MACE-MPA-0 (machine-learned potential) predicts that ScTaGe₄ in F222 (remark: without LO-TO splitting) has a maximum zone-center phonon frequency (no LO-TO splitting) of 283 1/cm.
SevenNet-l3i5 (machine-learned potential) gives CoCu₃Sn₄ in P-3m1 (remark: without LO-TO splitting) a maximum zone-center phonon frequency (no LO-TO splitting) of 235 1/cm.
PBE predicts that Si₃GeSn₂ in Imm2 (remark: without LO-TO splitting) has a maximum zone-center phonon frequency (no LO-TO splitting) of 403 1/cm.
PBEsol predicts that FeTi₂P₂Cl₂ in Cm (remark: doubtful; without LO-TO splitting) has a maximum zone-center phonon frequency (no LO-TO splitting) of 436 1/cm.
SevenNet-l3i5+D3(BJ) (machine-learned potential) predicts that HfZrSeS5 in Pm (remark: without LO-TO splitting) has a maximum zone-center phonon frequency (no LO-TO splitting) of 505 1/cm.
MACE-MPA-0 (machine-learned potential) predicts that MoGeSi in Pmn21 (remark: without LO-TO splitting) has a maximum zone-center phonon frequency (no LO-TO splitting) of 343 1/cm.
PBE gives CuInTe2 in P3m1 (remark: without LO-TO splitting) a maximum zone-center phonon frequency (no LO-TO splitting) of 181 1/cm.
PET-OMat-S (machine-learned potential) predicts that RhCo in P-6m2 (remark: without LO-TO splitting) has a maximum zone-center phonon frequency (no LO-TO splitting) of 256 1/cm.
PET-MAD-S 1.6 (machine-learned potential) gives HfTa2Si6 in C222 (remark: without LO-TO splitting) a maximum zone-center phonon frequency (no LO-TO splitting) of 382 1/cm.
PET-OMat-S (machine-learned potential) gives Ti₂SiGe in P-6m2 (remark: without LO-TO splitting) a maximum zone-center phonon frequency (no LO-TO splitting) of 382 1/cm.
MACE-MPA-0 (machine-learned potential) gives MnVO₄ in P2₁/c (remark: without LO-TO splitting) a maximum zone-center phonon frequency (no LO-TO splitting) of 751 1/cm.
MACE-MPA-0+D3(BJ) (machine-learned potential) gives W₂MoS₃Se₃ in Cm (remark: without LO-TO splitting) a maximum zone-center phonon frequency (no LO-TO splitting) of 418 1/cm.
EAM (force field) predicts that CoCu in P-6m2 (remark: without LO-TO splitting) has a maximum zone-center phonon frequency (no LO-TO splitting) of 294 1/cm.
PBEsol predicts that AuInTe₂ in P3m1 (remark: without LO-TO splitting) has a maximum zone-center phonon frequency (no LO-TO splitting) of 171 1/cm.
PET-OMAD-S (machine-learned potential) gives B₂NP in P3m1 (remark: without LO-TO splitting) a maximum zone-center phonon frequency (no LO-TO splitting) of 964 1/cm.
PET-MAD-S 1.6 (machine-learned potential) predicts that W₂MoGeSi₅ in Cm (remark: without LO-TO splitting) has a maximum zone-center phonon frequency (no LO-TO splitting) of 422 1/cm.